Simulation summary

Formula	Space group	System	Method	Remark	Result
Sc-Bi compound Sc<sub>5</sub>Bi	Cmmm	(010) face, film thickness 7.0 Å	r2SCAN+SOC	-	mean density of states in a window of roughly ±0.2 eV centred on E<sub>F</sub> 2.447 states/eV per atom
V-Mo-Mn compound V<sub>6</sub>Mo<sub>2</sub>Mn	C2/m	-	r2SCAN+rVV10	-	mean density of states in a window of roughly ±0.2 eV centred on E<sub>F</sub> 0.975 states/eV per atom
Ta-W-Co compound TaWCo<sub>4</sub>	P6<sub>3</sub>mc	-	EAM (force field)	-	Voigt–Reuss–Hill shear modulus 68.93 GPa; modulus of elasticity (Hill average) 186.1 GPa; single-crystal elastic constant C11 313.2 GPa; single-crystal elastic constant C12 158.5 GPa; single-crystal elastic constant C13 150.6 GPa; single-crystal elastic constant C33 318.6 GPa
(001) AgBS<sub>2</sub> surface	P2<sub>1</sub>	film thickness 14.2 Å	HISS	-	conduction band minimum below the vacuum level 3.90 eV
TcF2Cl2	Cmmm	-	optB88-vdW	-	mean density of states in a window of roughly ±0.4 eV centred on E<sub>F</sub> 0.943 states/eV per atom
Ga<sub>2</sub>In<sub>5</sub>P<sub>3</sub>As<sub>4</sub>	Cm	neutral arsenic vacancy defect (site 2 of 4), 42-atom simulation cell	r2SCAN+D3(BJ)-ATM	doubtful: the moment doesn't fit the electron count, so bands are partly filled on this k-mesh	cell spin magnetic moment 0.556 Bohr magnetons; largest on-site spin moment 0.056 Bohr magnetons
CuGeO3	P21/c	-	r²SCAN	-	largest on-site spin moment 0.698 Bohr magnetons
SnAl<sub>2</sub>Sr<sub>2</sub>BaO<sub>9</sub>	P-3m1	-	MACE-MPA-0 (machine-learned potential)	-	Voigt–Reuss–Hill shear modulus 71.34 GPa; modulus of elasticity (Hill average) 184.4 GPa; single-crystal elastic constant C11 246.5 GPa; single-crystal elastic constant C12 102.1 GPa; single-crystal elastic constant C13 97.76 GPa; single-crystal elastic constant C33 242.9 GPa
BaAgPdZn2	F222	-	MS1	-	mean density of states in a window of roughly ±0.4 eV centred on E<sub>F</sub> 0.439 states/eV per atom
W-Mo-Cr compound WMo<sub>2</sub>Cr	P4/mmm	(110) face, film thickness 4.3 Å	r2SCAN+rVV10	-	computed band gap E<sub>g</sub> 0.00 eV
Cd<sub>2</sub>BeSeTe<sub>2</sub>	Imm2	-	PBEsol	doubtful	static relative permittivity 11.7
Co8Cu	I4/mmm	(001) surface, 5.2 Å film	HSE06	doubtful: the cells may be in different spin or electronic states, so their differences needn't come from the stated change	net magnetic moment μ 1.74 μ_B/atom